Computed values

| Formula | Symmetry | System | Method | Remark | net magnetic moment μ [μ_B/atom] |
|---|---|---|---|---|---|
| Cr1 O4 Rb3 | #121 | - | WC | - | 0.12 |
| Fe2 Mn1 Ta3 | #123 | - | GGA-PBEsol | doubtful | 0.28 |
| F6 Ni1 Rh1 | #149 | - | r²SCAN | - | 0.38 |
| Co2 Cr1 Ge1 | #225 | -3% biaxial strain in the (110) plane | MVS | - | 1.01 |
| Co1 Ir9 Ru2 | #123 | at 4.5 GPa | r²SCAN | - | 0.18 |
| Co1 In2 O6 Si1 | #146 | - | r²SCAN | - | 0.30 |
| CoPd7 | Fm-3m | - | r²SCAN | doubtful | 0.57 |
| Cl5 Mo1 O1 Rb2 | #107 | on the lattice of K2MoOCl5 | r²SCAN | - | 0.11 |